vacancy-compensated Sc-doped ZrO₂ in the antipolar Pbca structure, 12.5% Sc on cation sites, 3.12% V_O on O sites, Zr₂₈Sc₄O₆₂ SQS supercell, one configuration, matched to the polar phase's (001) plane at 0% biaxial strain, own lowest-energy orientation / DFT (LDA) (remark: not checked against measurements) / shortest pseudocubic lattice parameter 5.025 Å / intermediate edge length of the pseudocubic cell 5.051 Å / longest pseudocubic lattice parameter 5.148 Å
Ti-doped polar orthorhombic Hf₀.₅Zr₀.₅O₂ (Pca2₁) with Ti on 12.5% of cation sites, Hf₁₄Zr₁₄Ti₄O₆₄ SQS supercell, one configuration, matched to the polar phase's (111) plane at -2% biaxial strain, own lowest-energy orientation / DFT-PBEsol (remark: not checked against measurements) / shortest pseudocubic lattice parameter 4.967 Å / intermediate edge length of the pseudocubic cell 4.986 Å / longest pseudocubic lattice parameter 5.174 Å
antipolar o-HfO₂ (Pbca) with uncompensated V_O on 3.12% of O sites, lattice-matched to the (001) plane of the polar phase at +2% biaxial strain, in its own lowest-energy orientation, Hf₃₂O₆₂ supercell / DFT (LDA) (remark: not checked against measurements) / shortest pseudocubic lattice parameter 4.862 Å / intermediate edge length of the pseudocubic cell 5.073 Å / longest pseudocubic lattice parameter 5.286 Å
polar orthorhombic (Pca21) Hf₀.₅Zr₀.₅O₂ with Ba on 3.12% of the cation sites and compensating vacancies on 1.56% of the O sites, Zr₁₆Hf₁₅BaO₆₃ SQS supercell, one configuration, matched to the polar phase's (001) plane at +2% biaxial strain, own lowest-energy orientation / DFT-PBEsol (remark: not checked against measurements) / shortest pseudocubic lattice parameter 4.983 Å / intermediate edge length of the pseudocubic cell 5.138 Å / longest pseudocubic lattice parameter 5.368 Å
antipolar orthorhombic (Pbca) ZrO2 with Ta on 6.25% of the cation sites and N on 3.12% of the anion sites, stress-free, one quasi-random Zr30Ta2O62N2 cell / r²SCAN+rVV10 (remark: not checked against measurements) / shortest pseudocubic lattice parameter 5.024 Å / intermediate edge length of the pseudocubic cell 5.080 Å / longest pseudocubic lattice parameter 5.250 Å
Se-substituted tetragonal HfO₂ (P42/nmc) with Se on 1.56% of the anion sites, unstrained Hf₃₂O₆₃Se supercell / DFT-PBEsol (remark: not checked against measurements; the tetragonal cell is distorted, and is tetragonal only on average) / shortest pseudocubic lattice parameter 5.093 Å / intermediate edge length of the pseudocubic cell 5.122 Å / longest pseudocubic lattice parameter 5.260 Å
antipolar Pbca phase of HfO₂ with 1.56% of anion sites occupied by C and 1.56% of O sites left vacant for charge compensation, unstrained Hf₃₂CO₆₂ supercell / DFT-PBEsol (remark: not checked against measurements) / shortest pseudocubic lattice parameter 4.996 Å / intermediate edge length of the pseudocubic cell 5.068 Å / longest pseudocubic lattice parameter 5.220 Å
tetragonal polymorph of HfO₂ (P42/nmc) with 6.25% of its cation sites taken by Ca and 12.5% by Nb, fully relaxed, single Hf₂₆Nb₄Ca₂O₆₄ SQS / DFT-HSE06 (remark: not checked against measurements; the tetragonal cell is distorted, and is tetragonal only on average) / shortest pseudocubic lattice parameter 5.066 Å / intermediate edge length of the pseudocubic cell 5.081 Å / longest pseudocubic lattice parameter 5.320 Å
tetragonal polymorph of ZrO₂ (P42/nmc) with 6.25% of its cation sites taken by Ca and 6.25% by Mo, fully relaxed, single Zr₂₈Ca₂Mo₂O₆₄ SQS / r²SCAN+rVV10 (remark: not checked against measurements) / shortest pseudocubic lattice parameter 5.095 Å / intermediate edge length of the pseudocubic cell 5.126 Å / longest pseudocubic lattice parameter 5.199 Å
polar orthorhombic (Pca21) ZrO₂ with La on 6.25% of the cation sites and compensating vacancies on 1.56% of the O sites, Zr₃₀La₂O₆₃ SQS supercell, one configuration, matched to the polar phase's (001) plane at -2% biaxial strain, own lowest-energy orientation / r²SCAN+rVV10 (remark: not checked against measurements) / shortest pseudocubic lattice parameter 4.985 Å / intermediate edge length of the pseudocubic cell 5.194 Å / longest pseudocubic lattice parameter 5.322 Å
P21/c ZrO₂ with 3.12% of the cations replaced by Si and 3.12% by Ti, fully relaxed, single Zr₃₀SiTiO₆₄ SQS / DFT-PBEsol (remark: not checked against measurements) / shortest pseudocubic lattice parameter 5.135 Å / intermediate edge length of the pseudocubic cell 5.171 Å / longest pseudocubic lattice parameter 5.314 Å
P21/c HfO₂ with 6.25% of the cations replaced by Si and 6.25% by Ti, fully relaxed, single Hf₂₈Si₂Ti₂O₆₄ SQS / r²SCAN+rVV10 (remark: not checked against measurements; a more distorted form of the stress-free monoclinic phase is lower) / shortest pseudocubic lattice parameter 5.053 Å / intermediate edge length of the pseudocubic cell 5.088 Å / longest pseudocubic lattice parameter 5.304 Å